First-principles data

With PBE, we obtain for Nd3HgN (No. 221) a formation energy of -0.7 eV per atom.
Calculations on arsenic trioxide (No. 164) with PBE yield a formation energy of -0.6 eV per atom. Experiment gives As2O3 (phase not stated) a formation enthalpy of -157 kcal/mol (298 K).
Calculations on LuTiGe (No. 139) with r2SCAN yield a formation energy of -0.8 eV per atom.
Calculations on SrZnOTe (No. 186) with HSE06 yield a formation energy of -1.7 eV per atom.
Calculations on Ra7Rh2O11 (No. 139) with PBEsol yield a formation energy of -2.0 eV per atom.
With r2SCAN+U, we obtain for K2MnPdCl6 (No. 11) a formation energy of -1.6 eV per atom.
Calculations on TiSbI3Cl4 (No. 186) with r2SCAN+D4 yield a formation energy of -1.2 eV per atom.
Calculations on MnCrI5 (C2/m) with r2SCAN+U yield a formation energy of -0.7 eV per atom.
Calculations on Mg2Zr3F15 (No. 10) with r2SCAN yield a formation energy of -3.8 eV per atom.
Calculations on LaPt2Be2 (No. 139) with r2SCAN yield a formation energy of -0.8 eV per atom.
Calculations on NaAuCd (Pnma) with r2SCAN yield a formation energy of -0.3 eV per atom.
With HSE06+D3, we obtain for tungsten trifluoride (No. 221) a formation energy of -2.0 eV per atom.
Calculations on silver bromide (No. 221) with HSE06 yield a formation energy of -0.3 eV per atom. Measurements on AgBr (Fm-3m) find a formation enthalpy of -100 kJ/mol (298 K).
Calculations on potassium hydrosulfide (No. 160) with PBE yield a formation energy of -0.8 eV per atom. As measured, KHS (R-3m) has a formation enthalpy of -0.932 eV/atom.
Calculations on ThCr2Si2-type NpCo2Si2 with PBE yield a formation energy of -0.5 eV per atom.
With r2SCAN, we obtain for ScZrGe3 (Pmmn) a formation energy of -0.7 eV per atom.